First-principles data

Crystal & System & Method & Remark & Reaction energy of filling the O vacancy (negative if favourable) (from ½F2, charge 0 when empty and +1 when filled, Fermi level at the conduction band minimum) [eV] & Reaction energy of filling the O vacancy (negative if favourable) (from ½F2, charge +2 when empty and +1 when filled, Fermi level at the conduction band minimum) [eV] \\
\hline
F on O's site in amorphous InGaZnO4 & mean over sites & HISS & a learned potential made the glass; not checked against measurements & -4.53 & -5.23 \\